Computed values

Formula; Case; Theory; Remark; ΔE, separated reactants → adsorbed products [eV]
clean (0001) surface of ruthenium; "reaction RuO4 → RuO3* + O* at a full inhibitor layer of 3-hexyne (bound by hexyne → C6H9* + ½ H2; 3.2 per nm²), less one molecule per cell,, 1.57 nm² periodic slab model"; optB88-vdW//r2SCAN+rVV10; "not checked against measurements; other bonds change too"; -4.53
clean (110) surface of molybdenum; "reaction MoOF4 → MoOF3* + F* at a full inhibitor layer of (dimethylamino)trimethylsilane (bound by SiMe3(NMe2) → SiC5H14N* + ½ H2; 2.0 per nm²), less one molecule per cell,, 1.54 nm² periodic slab model"; r2SCAN+rVV10; not checked against measurements; -4.68